Calculated properties

Within r2SCAN meta-GGA, Rb2VCl3F (Immm, #71) (remark: not the ground state; without LO-TO splitting) is found to have an ω_max(Γ) of 359 cm^-1.